Calculated properties

With phonons at Γ and the response to a field (r²SCAN+rVV10), we obtain for rhombohedral GeTe (temperature: 300, bands: hse06, carriers: holes, doping: 19) an εs (AMSET input) of 81.4 and an effective phonon energy for polar optical scattering of 20 meV.